Calculated properties

HfFe2 in Fd-3m, Zr substituting for Hf, 25% Zr-doped by DFT-r2SCAN -> density of states within about 0.4 eV of the Fermi energy 0.487 states/eV per atom, spin polarization near the Fermi level 1.03 %, total magnetic moment per cell 14.63 μB, maximum spin magnetic moment on a single atom 2.481 μB
LaRu2Si2 in I4/mmm, neutral missing Si atom, simulation box of 25 atoms by rev-vdW-DF2 -> density of states within about 0.4 eV of the Fermi energy 0.619 states/eV per atom
ZrTi2N3 in P-3m1, Bi substituting for Zr, 1 in every 4 substituted by DFT-PBEsol -> density of states within about 0.4 eV of the Fermi energy 0.368 states/eV per atom
CoNiSi4 in Imma by DFT-PBEsol -> density of states within about 0.4 eV of the Fermi energy 0.202 states/eV per atom